{"compound": "amorphous-phase InGaZnO4", "system": "Zn atom (bonded to 4 O at 1.89 to 2.07 Å), undefected host, quenched structure no. 3", "method": "DFT-r2SCAN", "remark": "such values missed their lab check; a learned potential made the glass", "quadrupole coupling C_Q of ⁶⁷Zn [MHz]": -24.5, "field-gradient asymmetry η": 0.47}